Simulation summary

Q: What does DFT-PBEsol give for a fluorite-type Al2Cu(111) slab (16.5 Å thick film)?
A: The γ_surf is 1.39 J m⁻².

Q: What does GFN1-xTB (tight binding) give for SnGeSi8C10 (space group No. 6)?
A: The bulk elastic modulus is 197 GPa.

Q: What does PET-MAD-S 1.6+D3(BJ) (machine-learned potential) give for a sheet of MoSeTe (space group No. 31) (4-layer slab)?
A: The cleavage energy is 0.36 J m⁻².

Task: estimate the SevenNet-l3i5 (machine-learned potential) result for a hexagonal tungsten mononitride(11-20) slab (space group No. 187) (8.6 Å thick film).
Answer: γ_surf 1.72 J m⁻²

Q: What does DFT-PBEsol give for a Pt2GeSi(100) slab (space group No. 51) (9.8 Å thick film)?
A: The avg. NN distance rNN is 2.456 Å, the film thickness measured between the outermost atomic centers is 7.637 Å and the shortest interatomic contact is 2.410 Å.

Task: estimate the DFT-PBEsol result for a V(Ga)× center in Li4Au2GaAs (lithium gold gallium arsenide) (space group No. 160) (32 atoms/cell).
Answer: mean density of states in a window of roughly ±0.4 eV centred on EF 0.225 states/eV per atom

Q: What does MACE-MPA-0 (machine-learned potential) give for NaCl-type barium oxide?
A: The atomic volume is 21.8 Å³/atom.

Task: estimate the DFT-r2SCAN result for a (110)-oriented surface of orthorhombic tridymite (silica) (space group No. 20) (13.2 Å thick film).
Answer: ionisation energy 6.80 eV
Measurements on SiO2 (amorphous) find an ionisation energy of 9.4 eV.